Q: What does DFT (PBEsol) give for TaW3GeSi7 (P4mm) (remark: without LO-TO splitting)?
A: The highest phonon wavenumber at q = 0 (without LO–TO splitting) is 444 1/cm.

Task: estimate the r2SCAN meta-GGA result for In3As2Sb (Cmc21) (remark: without LO-TO splitting).
Answer: highest phonon wavenumber at q = 0 (without LO–TO splitting) 216 1/cm

Q: What does DFT (PBEsol) give for Ga2ScLa (P4/mmm) (+0.5% uniaxial strain along [001]) (remark: without LO-TO splitting)?
A: The highest phonon wavenumber at q = 0 (without LO–TO splitting) is 201 1/cm.

Task: estimate the PET-OMat-S+D3(BJ) (machine-learned potential) result for Cd7S2Se2Te3 (R3m) (remark: without LO-TO splitting).
Answer: highest phonon wavenumber at q = 0 (without LO–TO splitting) 269 1/cm

Q: What does r2SCAN meta-GGA give for lead(II) metasilicate (PbSiO3) (Pm-3m) (remark: without LO-TO splitting)?
A: The highest phonon wavenumber at q = 0 (without LO–TO splitting) is 562 1/cm.

Q: What does HSE06 hybrid DFT give for LiTiHf (P4/nmm) (remark: without LO-TO splitting)?
A: The highest phonon wavenumber at q = 0 (without LO–TO splitting) is 326 1/cm.

Task: estimate the DFT-LDA result for LiLa2AuO2Se2 (P-4m2) (remark: without LO-TO splitting).
Answer: highest phonon wavenumber at q = 0 (without LO–TO splitting) 443 1/cm

Task: estimate the r2SCAN meta-GGA result for Al2ZnSeTe3 (P1) (-2.25% uniaxial strain along [001]) (remark: without LO-TO splitting).
Answer: highest phonon wavenumber at q = 0 (without LO–TO splitting) 351 1/cm